{"compound": "V₂Pd₈Ag", "space_group": "C2/m, No. 12", "method": "r²SCAN", "vanadium electric field gradient (Vzz) [×10²¹ V/m²]": 1.00, "asymmetry parameter η of the V EFG tensor": 0.85, "V quadrupolar coupling magnitude [MHz]": 1.26, "max. NQR freq. (V) [MHz]": 0.249, "silver electric field gradient (Vzz) [×10²¹ V/m²]": -1.91, "asymmetry parameter η of the Ag EFG tensor": 0.44}